## O vacancy in amorphous In–Ga–Zn–O with a cation ratio In:Ga:Zn of 1:1:4, 156-atom sample no. 4
HSE06 (relaxed in HSE06) + transition-state theory with r²SCAN prefactors results
remark: a learned potential made the glass; not checked against measurements; corrected for the glass's own relaxation
log₁₀(D / cm² s⁻¹) at 100 °C for EF = E_CBM, including trapping at q = 0: -20.4
log₁₀(D / cm² s⁻¹) at 200 °C for EF = E_CBM, including trapping at q = 0: -16.4

## V_O with 2 added H near the a-Al2O3/a-In3GaZn2O8 interface, 0.4 Å into the amorphous Al2O3 from interface 1
HISS results
remark: one site in one model; one charge is only metastable; the passivant doesn't stay bonded at the defect; its depth differs with its charge; the same calculation in HSE06 missed its lab check
defect level (+4/+2) above EV of a-In3GaZn2O8: 3.28 eV

## amorphous In-Zn oxide (In:Zn = 1:1), In atom (bonded to 6 O; 3.16 Å from the defect) at interstitial H (charge -1; as H on metal; nearest metals Zn at 1.6 Å, Zn at 1.6 Å, In at 2.9 Å, In at 2.9 Å and In at 3.2 Å)
DFT-r2SCAN results
remark: not checked against measurements; a learned potential made the glass; usually not the lowest form at this charge; includes a lasting rearrangement of the glass; without the cell's charged background, about 0.2 eV higher per unit of positive charge; with the core hole its sign may differ
initial-state In 1s binding energy relative to the average for indium in the defect-free film: -0.33 eV
In 1s BE shift (initial state only, same atom, defective minus pristine): -0.08 eV

## clean beta-phase Si3N4(0001) substrate after HCOOH adsorption, coverage 0.67 per nm², intact
RPBE-D3//r²SCAN+rVV10 results
remark: not checked against measurements; the surface is metastable, as it has a lower form; at best metastable, as a reacted form is lower in r2SCAN+rVV10
Ead (negative values indicate attraction to the surface): -2.21 eV

## a-Ga-Zn-O (cation ratio Ga:Zn = 5:1), Zn atom (neighbours O at 1.89, 1.93 and 1.98 Å; H at 1.74 Å; nearest metal Ga at 2.93 Å; 1.74 Å from the defect) at an O vacancy holding one H (charge 0; as H on metal; the missing O was bonded to 2 Ga and 1 Zn; nearest metals Ga at 1.8 Å, Zn at 2.0 Å, Ga at 2.2 Å, Ga at 2.6 Å and Ga at 2.8 Å)
LAK on r²SCAN geometries results
remark: a learned potential made the glass; it may ionize in a larger cell; this form is never the stable one in HSE06
s-channel spin population in the atom's projector augmented-wave sphere: 0.010 electrons
p component of the local spin magnetization in the PAW sphere: 0.016 electrons
atomic d spin population ρd within the PAW radius: 0.006 electrons

## a-In-Ga-O (cation ratio In:Ga = 1:1), O atom (bonded to 2 In and 1 Ga at 1.83 to 2.18 Å), defect-free, quenched sample 7
DFT-r2SCAN results
remark: such values missed their lab check; a learned potential made the glass
¹⁷O quadrupolar coupling constant C_Q: 2.98 MHz
asymmetry parameter η of the electric field gradient tensor: 0.39

## one Si atom on free-standing monolayer 1H-WS2 with one S vacancy in the upper face, where it lands from above
RPBE-D3(0) on r²SCAN+rVV10 geometries results
total magnetization: 2 Bohr magnetons

## glassy ZrO2, reaction Zr-O + H2S → Zr-SH + H-O of one molecule with one Zr-O bond, at one 2.13 Å bond picked as typical, with the attacked Zr bonded to 7 O, and the leaving O to 3 Zr at angles of 123° and 127° to the bond
r²SCAN+rVV10 results
remark: this method missed its lab check on reaction energies; a learned potential made the glass; other bonds change too; the search is unsure in glasses with a metal; the molecule splits at another bond first; the attacked bond doesn't fully break
reaction Gibbs energy at 25 °C and 1 bar partial pressure of each gas: 1.27 eV
reaction Gibbs energy at 400 °C and 1 bar partial pressure of each gas: 1.95 eV
reaction Gibbs energy at 900 °C and 1 bar partial pressure of each gas: 2.82 eV

## the gas-phase abstraction AlCl3 + GeH3 → AlCl2 + GeH3Cl
transition-state theory with Eckart tunneling on CCSD(T)//ωB97X-D3(BJ) results
remark: this method's rates of abstraction were about tenfold off measurements; its basis overbinds saddles with such heavy atoms, so the barrier is probably too low
log10 k_HPL at 100 °C (k in cm³/molecule/s): -25.1
log10 k_HPL at 200 °C (k in cm³/molecule/s): -22.4
log10 k_HPL at 300 °C (k in cm³/molecule/s): -20.7
log10 k_HPL at 400 °C (k in cm³/molecule/s): -19.4

## monoclinic HfO2 in P21/c, Mg on Hf's site next to Ti on Hf's site, net spin 0 μB at charge 0 and 1 μB at charge -1, in a metastable form at charge -1
HISS results
remark: one charge is never the lowest (negative U)
configuration coordinate displacement ΔQ for the 0/-1 transition: 1.77 amu^½ Å
largest shift in atomic position between the relaxed 0 and -1 charge states: 0.16 Å

## a-InGaZnO4 (cooling rate 3 K/ps), O atom (bonded to 3 In and 1 Ga; 3.03 Å from the defect) at an O vacancy holding one H (charge -1; as H on metal; the missing O was bonded to 1 In, 1 Ga and 1 Zn; nearest metals Ga at 1.6 Å, In at 1.9 Å, Zn at 1.9 Å, Ga at 3.2 Å and In at 3.5 Å)
DFT-r2SCAN results
remark: not checked against measurements; a learned potential made the glass; metals trap two of the electrons, and in HSE06 such forms are almost never as stable as charge +1; includes a lasting rearrangement of the glass; without the cell's charged background, about 0.2 eV higher per unit of positive charge; with the core hole its sign may differ
initial-state O 1s binding energy relative to the average for oxygen in the defect-free film: -0.21 eV
O 1s BE shift (initial state only, same atom, defective minus pristine): 0.00 eV

## an intermediate of the gas-phase ligand exchange Ir(EtCp)(CO)2 + AlCl3 → IrCl(CO)2 + Al(EtCp)Cl2, singlet, with both the old and the new bonds
PW6B95-D3(BJ)//ωB97X-D3(BJ) results
remark: not checked against measurements
H(298 K) − ΣH(free reactants, 298 K): -22.0 kJ mol⁻¹

## the reaction HfCl4* + SiI3* → HfCl3* + SiClI3* on Si-terminated HfSi(210) (axes b < c < a)
optB88-vdW//rev-vdW-DF2 results
remark: the same calculation in rev-vdW-DF2 missed its lab check; an adsorbate has partly split; close to its periodic image, so may depend on the cell's size; the barrier may be too low, as DFT didn't follow the whole path; a much lower path may exist
activation energy Ea (reference: reactants adsorbed separately): 1.85 eV

## a-In-Ga-O (cation ratio In:Ga = 1:2), 108 O atoms, defect-free, quenched sample 6
DFT-r2SCAN results
remark: not checked against measurements; a learned potential made the glass
mean O 1s core-level binding-energy shift in the initial-state approximation for the 5 sites coordinated by 1 In and 3 Ga, referenced to the mean of all O sites: 0.29 eV

## glassy As2Se3, reaction Se-Se + H2 → Se-H + H-Se of one molecule with one Se-Se bond, lowest found in a search over such bonds
r²SCAN+rVV10 results
remark: this method missed its lab check on reaction energies; a learned potential made the glass
product-state energy with the free molecule plus empty glass as the zero of energy (negative = more stable): 0.00 eV

## Al7BN8 in #8, Pt_{i} defect, an ordered alloy
DFT-r2SCAN results
Q_Bader(Pt), q = +4: 0.90 e
Q_Bader(Pt), q = +2: 0.09 e
Q_Bader(Pt), q = +1: -0.21 e
Q_Bader(Pt), q = 0: -0.62 e
Q_Bader(Pt), q = -2: -1.57 e